Calculated properties

rock-salt MgO, Pt incorporated on the Mg sublattice, charge -2, atom: Pt with 4 O at 2.03 to 2.56 Å and 5 Mg at 2.34 to 2.60 Å, part of the defect | HSE06 ΔSCF on r²SCAN geometries (remark: such values missed their lab check, which had only other elements) | ΔE$_{B}$(Pt 4f) relative to Pt_Mg (q = +2): -8.00 eV